DFT results

optB88-vdW run on HfSnSi2O8 (P3), at 4 GPa finished: orientationally averaged effective hole mass (harmonic average) = 2.598 m0